Within r²SCAN on HSE06 geometries, the complex formed by a gallium vacancy and an iron substitutional on gallium in hexagonal GaN (charge -2, spin 3, about C1 symmetry, nucleus: Ga with 4 N at 1.86 to 1.98 Å, 3.13 Å from the atom with the most spin, mean of 2 alike) (remark: the isotropic part lacks core polarization; in a test radical the isotropic part was over 25% off the all-electron value) is found to have a gallium-69 contact hyperfine constant of 15.7 MHz and an axial hyperfine coupling constant b of ⁶⁹Ga (with A∥ = a + 2b) of 1.53 MHz.
Within r²SCAN on HSE06 geometries, an iridium substitutional on gallium in InGaZnO4 (space group P2/m) (Ga and Zn ordered in rows, charge +1, spin 1/2, about Cs symmetry, nucleus: Ga with 5 O at 1.85 to 2.20 Å, 3.43 Å from the atom with the most spin, mean of 2 alike) (remark: the isotropic part lacks core polarization; in a test radical the isotropic part was over 25% off the all-electron value) is found to have a gallium-69 contact hyperfine constant of 112 MHz and an axial hyperfine coupling constant b of ⁶⁹Ga (with A∥ = a + 2b) of 6.42 MHz.
Within DD-PBE0 on HSE06 geometries, Cu on Ga's site in β-Ga2O3 (space group C2/m) (charge 0, spin 1, on the Ga site with 6 O at a mean 2.00 Å, about Cs symmetry, nucleus: Ga with 4 O at 1.83 to 1.87 Å, 3.28 Å from the atom with the most spin) (remark: the isotropic part lacks core polarization) is found to have a gallium-69 contact hyperfine constant of -7.18 MHz and an axial hyperfine coupling constant b of ⁶⁹Ga (with A∥ = a + 2b) of 0.45 MHz.